First-principles data

According to DFT-r2SCAN, Ag3Sn intermetallic in #59 (D0ₐ-type (b < c < a), shear on the (010) plane in the [100] direction, all other stresses relaxed to zero) has a Cauchy shear stress at 1.4% shear strain of 0.45 GPa, a Cauchy shear stress at 3.5% shear strain of 1.10 GPa, a Cauchy shear stress at 7% shear strain of 2.07 GPa, a Cauchy shear stress at 8.8% shear strain of 2.40 GPa, a Cauchy shear stress at 9.6% shear strain of 2.53 GPa and a Cauchy shear stress at 10.5% shear strain of 2.60 GPa.
At the DD-r2SCAN level, an interstitial Rh atom in α-aluminum oxide (most stable geometry for each charge state) (remark: the supercell may bias an open shell's anisotropy; not checked against measurements) shows a lowest principal value of the elastic dipole tensor for q = +2, EF = E_VBM (positive = expansive) of 16.1 eV, an intermediate principal double-force moment of the defect (elastic dipole, positive = expansive), charge +2, Fermi level at the top of the valence band of 19.9 eV and a maximum eigenvalue of the elastic dipole tensor Pij for q = +2 and EF = E_VBM (positive = expansive) of 46.0 eV.
At the r2SCAN+rVV10 level, the band of the O-H stretch of weakly hydrogen-bonded OH bonded to Hf (one mode per cell) at the reacting site before the step O-Hf(C5H5)(OH)2* + H2O → O-Hf(OH)3* + CpH (earlier: HfCp(NMe2)3 binds at O-H and loses NMe2 as HNMe2, then H2O replaces the grafted group's NMe2 with OH, releasing HNMe2 (twice)) on alpha-cristobalite SiO2 (101) surface carrying 4.9 × 10¹⁴ single silanols/cm² (slab model with a cell area of 1.6 nm²) (remark: not checked against measurements) shows an infrared band strength per cell for out-of-plane polarisation of 34 km/mol.
At the RPBE//r2SCAN+rVV10 level, molybdenum (211) surface, bare before adsorption, with 4.1 × 10¹⁴ Br atoms/cm² adsorbed (in-plane supercell area: 0.97 nm2) (remark: r2SCAN+rVV10 missed its lab check on level shifts; r2SCAN+rVV10's magnetism here may be an artefact) shows an electron work function of 4.50 eV and a shift in work function (ΔΦ) caused by the surface modification of 0.56 eV.
At the rev-vdW-DF2 level, the band of the symmetric In-C stretch of CH3 bonded to In (one mode per cell) at the reacting site after the step InMe3 → InMe2* + Me* on bare rhodium (111) substrate (slab model with a cell area of 1.0 nm²) (remark: the product may have lower forms) shows an average length of the stretching bonds of 2.213 Å.
At the r2SCAN with a full core hole level, an O atom (neighbours In at 2.11 Å (which has 6 O), In at 2.14 Å (6 O), In at 2.18 Å (6 O), In at 2.43 Å (7 O), Zn at 2.49 Å (5 O)) in amorphous indium gallium zinc oxide with an atomic ratio of In:Ga:Zn = 3:1:2 (non-defective cell, melt-quench realization 6, spectrum broadened by 1 eV, photon energies calibrated using the experimental ZnO peak) (remark: not checked against measurements; a learned potential made the glass) shows a σ_peak (O K-edge absorption, 1st of 3 peaks) of 1.07 Mb, an oxygen K-edge photoabsorption cross section at peak 2 of 3 of 0.91 Mb and an O K-edge XAS peak height (absolute cross section, 3rd of 3 peaks) of 0.41 Mb.
At the r2SCAN on r2SCAN+rVV10 geometries level, an N atom (in C2H6N; bonded to 2 C, and to Ga of the surface) of reacted SiH(NMe2)3 (split into C4H12N2Si (on Ga and O), H (on Ga) and C2H6N (on Ga)) on beta-Ga2O3 (010) (clean surface) (adsorbed at a surface density of 0.73 × 10¹⁴ per cm²) (remark: the surface is metastable, as it has a lower form; other products may be lower) shows a ground-state partial charge on N from Bader analysis of -1.30 e, a Bader charge on core-ionised N, counting the hole's positive charge of -1.20 e and an extra electrons in the adsorbate's Bader volumes with the core hole relative to the ground state (overestimate of charge transfer) of 0.35.
At the DFT-r2SCAN level, interstitial Ir in amorphous LaAlO3 (total charge +2, EF halfway between the band edges, sample mean over cells with the metal at each cell's lowest-energy site) (remark: not checked against measurements; a learned potential made the glass) shows a heat of solution relative to bulk Ir of 3.20 eV and a formation energy with μ_Ir set to the energy of an isolated Ir atom of -3.91 eV.
At the HSE06 on r2SCAN geometries level, Ia-3 In2O3 with 9.5×10²⁰ P atoms/cm³ occupying 3.12% of the In positions (charge-neutral periodic doping, site bonded to 6 oxygen atoms, cell fixed to the undoped r2SCAN lattice, dopant site symmetry 2, no spin-orbit interaction) (remark: not checked against measurements) shows an EF relative to the CB edge (undoped host, equal number of excess electrons, jellium countercharge) of 1.783 eV.
According to r2SCAN on r2SCAN+rVV10 geometries, a free-standing (001) slab of monoclinic (P21/c) ZrO2 with 6 cation layers (2×1 cell, bare, 2 Sc and 1 V_O per 54 Å² cell with Sc substituted for Zr, dopants in the outermost cation layer) (remark: not checked against measurements) has a solution energy of Sc taking up bixbyite Sc2O3 and giving off monoclinic ZrO2 of -0.014 eV per Sc and a change in vacuum-level discontinuity on dopant incorporation (surface near the dopants minus remote surface) of -0.73 eV.
According to DFT-PBEsol, randomly distributed substitutional Ni on Si sites in dinickel silicide in #62 (defect site fraction 12.0/100 overall, 36% on Si sites, spin-polarized with FM initial guess) (remark: a cell changed shape, which a film might not allow) has a r.m.s. atomic displacement √⟨u²⟩ relative to the lattice sites of 0.30 Å and a peak principal strain w.r.t. the perfect crystal of equal volume, any cell, error up to 2 percentage points of 3.8 %.
At the DFT-r2SCAN level, a Zn atom (bonded to 4 O; 3.05 Å from the defect) at an O vacancy with one H 2.9 Å away (charge -1; as H on metal; the missing O was bonded to 3 Ga; the metals nearest to the vacant site are Ga at 1.6 Å, Ga at 1.6 Å, Ga at 2.1 Å, Ga at 3.4 Å and Ga at 3.4 Å) in amorphous Ga-Zn oxide (Ga:Zn = 5:1) (remark: such values missed their lab check; a learned potential made the glass; metals trap two of the electrons) shows a ⁶⁷Zn quadrupolar coupling constant C_Q of 16.7 MHz and a quadrupolar asymmetry of 0.54.
According to r2SCAN+rVV10, Sc,H-codoped t-ZrO2 (P42/nmc) with 6.25% Sc on the cation sublattice and 3.12% H on the anion sublattice (relaxed lattice parameters and positions (zero stress), one Zr30Sc2O62H2 SQS, no configurational averaging) has an average effective coordination number of Sc of 6.5, an average first-shell bond length of Sc of 2.138 Å, an average effective coordination number of Zr of 6.7, an average first-shell bond length of Zr of 2.154 Å, an average effective coordination number of O of 3.4 and an average first-shell bond length of O of 2.154 Å.
According to DFT-r2SCAN, the complex formed by a C-on-Si antisite defect and a C-on-Si antisite defect in β-silicon carbide (3C polytype, charge +2, Cs symmetry, atom: the defect's C with the longer distance to its nearest C, with 3 C as neighbours) (remark: the structure may be metastable in r2SCAN) has an Einstein frequency along the stiffest axis (all other atoms fixed) of 835 cm⁻¹, a single-atom vibrational frequency along the axis of intermediate stiffness with all other atoms frozen of 827 cm⁻¹ and an Einstein wavenumber along the softest principal axis (all other atoms fixed) of 667 cm⁻¹.
According to r2SCAN ΔSCF on r2SCAN+rVV10 geometries, a surface Zn atom (bonded to 2 F and O, and to 2 F of the adsorbate; 2.6 Å below the adsorbate-free surface's top heavy atom) beside reacted MoF6 (split into F5MoO (with O from the slab, on Zn) and F (on Zn)) on fluorinated ZnO(10-10) surface of wurtzite, 11.9 F per nm² (adsorbed at a surface density of 0.75 × 10¹⁴ per cm²) (remark: its lab check passed, but had no case like this; the surface is metastable, as it has a lower form; its calibration, in a metal, may not carry over; other products may be lower) has a Zn 2p3/2 core-level binding energy (CLBE, from the surface's pre-adsorption vacuum level, aligned to one measured peak) of 1028.89 eV.
At the rev-vdW-DF2 level, an ordered monolayer of the amine C10H6F17N (R-NH2 → RNH2*, R = 1H,1H,2H,2H-perfluorodecyl) on bare MgO(100) surface (2.84 × 10¹⁴ molecules/cm², 1 per cell) (remark: this kind of calculation missed its lab check) shows a z_max(molecules) − z_max(uncoated surface), excluding H atoms of 12.1 Å.
At the DFT-HSE06 level, V_Ga near the interface of SiO2 on polar Al0.25Ga0.75N surfaces (5.8 Å deep in Al0.25Ga0.75N, measured from interface 1 (metal-polar (0001) face of Al0.25Ga0.75N against SiO2), 4 N neighbours) (remark: one site in one model; the defect moves or rebonds away from this site) shows a net spin magnetic moment in charge state +3 of 0.00 Bohr magnetons and a shortest distance between N atoms on opposite sides of the vacancy, charge state +3 of 1.12 Å.
According to DFT-PBEsol, (Ca, Ti)-codoped w-Al0.67Sc0.33N with Ca on 8.33% and Ti on 8.33% of cation sites (zero pressure, single Al24Sc16Ti4Ca4N48 SQS realization, uniform (no nucleation or domain walls) switching through the layered hexagonal structure) (remark: not checked against measurements) has a switching barrier Eb of 32.8 meV per formula unit, an end-point energy difference of the switching path (final minus initial) at fixed dopant arrangement of 19.6 meV per formula unit and a spontaneous polarization Ps (half the switched charge along c) of 91.6 μC/cm2.
According to DFT-HSE06, an interstitial Fe atom in anosovite-type tantalum(V) nitride (remark: a lower state may be missing; a further charge may be stable; this method missed its lab check) has a lowest stable charge state q of 0.00 e.
According to RPBE, P diffusion along the coincidence interface of Mo(001) with TiN(001) (8:9 surface unit cells, twist angle 45°, in-plane strain in TiN of -0.7% and -0.7%) (remark: the same calculation in r2SCAN missed its lab check; an idealized interface) has an E_segr vs the solute in its ground-state site in bulk Mo (<0 = bound) of -2.41 eV.
According to LAK with a full core hole on r2SCAN geometries, an O atom (of a hydroxyl; neighbours In at 2.19 Å (which has 6 O), In at 2.34 Å (6 O), In at 2.49 Å (6 O); H at 0.979 Å; 0.98 Å from the defect) at interstitial H (charge +1; as a hydroxyl; nearest metals In at 2.5 Å, In at 2.7 Å, In at 2.7 Å, In at 2.8 Å and In at 2.9 Å) in In-Ga-O in the amorphous phase (In:Ga at. ratio 2:1) (remark: such values missed their lab check; a learned potential made the glass) has a ΔE_onset (O K-edge XAS, relative to the same atom without the defect) of 2.38 eV and an O K-edge NEXAFS centroid shift referenced to the same atom without the defect of 1.07 eV.
According to transition-state theory on rev-vdW-DF2 on r2SCAN+rVV10 geometries, one H2O molecule in amorphous As2Se3 (remark: not checked against measurements; a learned potential made the glass; uncertain by an order of magnitude or more; a real film may be far more permeable; in some cells one of the path's saddles is unconfirmed, so the barrier may be too low, or a lower path may be missing) has a log10 permeability in mol/(m s Pa) at 200 °C (dilute-gas limit, median of 5 cells) of -18.5 and a log10 permeability in mol/(m s Pa) at 400 °C (dilute-gas limit, median of 5 cells) of -17.4.
At the r2SCAN with semicore states level, an O atom (bonded to 3 Ga and 1 Zn at 1.91 to 2.04 Å) in Ga-Zn-O in the amorphous phase (Ga:Zn at. ratio 1:1) (sample 3, generated by quenching, no defect introduced) (remark: such values missed their lab check; a learned potential made the glass) shows a ¹⁷O quadrupolar coupling constant C_Q of 1.13 MHz.
According to r2SCAN-D4/SMD//B3LYP-D4, the aqueous cleavage of the Ge-O bond of Ge(GeH3)3-OGeH3 (a cluster model of germanium's native oxide) by HF with H3O⁺ (reactants plus 3 explicit H2O, preformed etchant complex conc. 1 M, associative mechanism) (remark: this method missed its lab check; the change with temperature is unreliable) has a log₁₀(k_TST/s⁻¹) per bond (80 °C, [preassociated etchant] = 1 M) of 8.3.
According to r2SCAN molecular dynamics, the recoil ejection of Cl from the surface of initially bare Cu(110), then modified (added Cl: 11.2 per nm²) (kick along the outward normal to the Cl atom, which has 2 Cl-Cu bonds to the surface and is outermost, 0.72 nm² cell at 0 K) (remark: not checked against measurements) has an estimated outward kinetic energy Ek retained by the chlorine atom after ejection by a recoil of 4.817 eV of 0.37 eV and an estimated outward kinetic energy Ek retained by the chlorine atom after ejection by a recoil of 5.228 eV of 1.00 eV.
According to rev-vdW-DF2, H2/Cl-covered γ-TiAl(110) (Al-terminated, 11.0 Cl/nm²) (periodic surface cell of 1.37 square nanometres) (remark: this method missed its lab check on clean surfaces; the surface itself rearranges; the layer rearranges into a lower form than its reference; may include a further rebuilding of the surface; the layer is metastable) has a surface binding energy of the adsorbate, Eb (negative if bound) of -0.06 eV and an E_ads − E_ads(clean surface), positive if weaker of -0.01 eV.
According to DFT (LDA), Ruddlesden-Popper Sr4Ti3O10 with 2 La for Sr and 2 Sc for Ti in 2 formula units (lowest arrangement found, stress-free, space group P1, the ideal Ruddlesden-Popper cell's axes a ≤ b) (remark: not checked against measurements; the Ruddlesden-Popper cell can't hold tilts that may lower it; includes local shifts around the defects) has a polar displacement parallel to a averaged over titanium sites of 0.007 Å, a mean Ti polar displacement along the b axis of 0.009 Å, a polar displacement parallel to c averaged over titanium sites of 0.025 Å and a point-charge polarization with formal ionic charges of 0.5 μC/cm2.
According to ωB97M-V//ωB97X-D3(BJ), the gas-phase abstraction Ru(PhEt)(chd) + F → Ru(cyclo[CH2CHCHCHCHCH])(PhEt) + HF (PhEt: ethylbenzene, chd: 1,3-cyclohexadiene) has an Eckart tunneling coefficient of the highest-lying transition state at 100 °C of 1, an Eckart tunneling coefficient of the highest-lying transition state at 200 °C of 1, an Eckart tunneling coefficient of the highest-lying transition state at 300 °C of 1 and an Eckart tunneling coefficient of the highest-lying transition state at 400 °C of 1.
At the LAK on r2SCAN geometries level, a Ga atom (bonded to 5 O; 2.19 Å from the defect) at an O vacancy holding one H (charge -1; as H on metal; the missing O was bonded to 3 Ga; nearest metals Ga at 1.7 Å, Ga at 1.8 Å, Ga at 2.2 Å, In at 3.2 Å and Ga at 3.4 Å) in In-Ga-O in the amorphous phase (In:Ga at. ratio 1:5) (remark: such values missed their lab check; a learned potential made the glass; metals trap two of the electrons, and in HSE06 such forms are almost never as stable as charge +1; the sign means little, as η is near 1) shows a ⁷¹Ga quadrupole coupling C_Q (eQV_zz/h) of -10.4 MHz.
According to transition-state theory on r2SCAN+rVV10, a single Ag adatom on F-terminated Si(111) (one F per surface Si atom) (remark: this method missed its lab check on barriers; may depend on the cell and k-mesh; an idealized termination; only a scale, as the barrier is under 3 kT) has a Γ_hop per path in the easiest direction at 400 °C of 9.8e+10 s⁻¹.
According to LAK with a full core hole on r2SCAN geometries, an O atom (neighbours Zn at 1.84 Å (which has 4 O), Zn at 1.90 Å (4 O), In at 2.09 Å (5 O)) in In-Zn-O in the amorphous phase (In:Zn at. ratio 1:1) (non-defective cell, melt-quench realization 5, spectrum broadened by 1 eV, photon energies calibrated using the experimental ZnO peak) (remark: not checked against measurements; a learned potential made the glass) has a σ_peak (O K-edge absorption, 1st of 4 peaks) of 0.76 Mb, an oxygen K-edge photoabsorption cross section at peak 2 of 4 of 0.81 Mb, an O K-edge XAS peak height (absolute cross section, 3rd of 4 peaks) of 0.54 Mb and an O K-edge NEXAFS peak height (absolute cross section, 4th of 4 peaks) of 0.32 Mb.
According to PBEsol ΔSCF on r2SCAN+rVV10 geometries, a surface O atom (bonded to 2 Zr, and to Hf of the adsorbate; 0.2 Å below the adsorbate-free surface's top heavy atom) beside the adsorbed product of the step O-H* + O-Hf(NEtMe)3* → (O)2Hf(NEtMe)2* + HNEtMe (earlier: Hf(NEtMe)4 binds at O-H and loses NEtMe as HNEtMe) on (001)-oriented monoclinic ZrO2 after surface hydroxylation (7.5 × 10¹⁴ OH/cm² in bridging sites) (adsorbed at a surface density of 0.93 × 10¹⁴ per cm²) (remark: its lab check passed, but had no case like this; the product may have lower forms) has an O 1s core-level binding energy (CLBE, from the surface's pre-adsorption vacuum level, aligned to one measured peak) of 535.74 eV and an O 1s CLS relative to the substrate component of 0.61 eV.